HSE06-D3(BJ)//r2SCAN+rVV10 gives H2 adsorbed on a full inhibitor layer of HCOOH (bound by HCOOH + OH* → CHO2* + H2O; 1.4 per nm²) on methylated amorphous SiO2 with 2.8 × 10¹⁴ Si-CH3/cm² and 1.4 × 10¹⁴ OH/cm² (SiOCH model) (1.45 nm² cell) (remark: r2SCAN+rVV10 missed its lab check on layers' densities and losses; one patch of a glass that a learned potential made; the slab may have a lower form) a molecular adsorption energy (negative if bound) of -0.11 eV.